Simulation summary

When the (0001) facet of Ba4Nb3O12 in P63mc is calculated with r²SCAN, the surface energy is 0.48 J/m².

When the (100) facet of K2HgSnSe4 in I-42m is calculated with r²SCAN+rVV10, the surface energy is 0.34 J/m².

We ran r²SCAN on the (171) surface of Zr2CuSi4 in Cmcm and found that its surface energy is 1.77 J/m².

When the (20-1) surface of Sr2AgIn3 in Cm is calculated with r²SCAN, the surface energy is 0.53 J/m².

When the (331) facet of fcc Sr is calculated with r²SCAN, the surface energy is 0.42 J/m².

We ran r²SCAN+rVV10 on the (11-20) facet of SrAl2Sb2O7 in R32 and found that its surface energy is 0.94 J/m².

We ran r²SCAN on the (210) facet of NaAgO in I4/mmm and found that its surface energy is 0.54 J/m².

We ran r²SCAN on the (321) facet of ScZn12 in I4/mmm and found that its surface energy is 1.16 J/m².